formula  space group  system  functional  remark  result
β-magnesium pyrophosphate  -  -  DFT-HSE06  without LO-TO splitting  highest-frequency Γ mode without LO–TO splitting 1157 1/cm
La2Rh2Ge  C2/c  -  DFT-r2SCAN  -  ΔEf -0.89 eV atom⁻¹
pyrochlore yttrium dititanate  -  -  DFT-HSE06  -  calculated smallest valence-to-conduction band separation at the same k-point 4.52 eV
hafnium tritelluride  No. 11  -  r²SCAN+rVV10  -  ΔEf -0.73 eV atom⁻¹
Ag2HgSnTeSe3  No. 8  -  r²SCANh  -  calculated Eg 0.31 eV
Ag2SnCl6  Pnnm  -  DFT-HSE06  -  cell volume per atom 27.2 Å3/atom
rhombohedral Sb2Te3  R-3m  (0001) surface  r²SCAN+D4  -  ionization potential 5.12 eV
δ-dinickel silicide  -  -  DFT-r2SCAN  -  intermediate-to-maximum principal plasma frequency ratio 0.97; solar absorptivity of a planar surface 44 %; daylight transmittance at a film thickness of 200 nm 0.00 %; localized surface plasmon resonance quality factor −ε1/ε2 at 555 nm 0.07; R at 555 nm 51 %; reflectance difference between polarizations at 555 nm 4 points